DFT results

## cubic Na2InPb (F-43m)
PBEsol results
formation energy per atom: -0.12 eV/atom

## ZrSSe, nanosheet, ε_biax = +0.5% in plane
PBE results
energy relative to the unstrained structure: 0.560 meV per atom
mean normal membrane stress (tension positive): 0.432 N/m

## MgGeN2 (R3m), -0.8% biaxial strain in the (0001) plane
PBEsol results
strain along the (0001) plane normal: 0.316 %

## monoclinic hafnium tetrachloride (HfCl4) (P2/c)
PBE0@PBE results
computed Eg^dir: 6.253 eV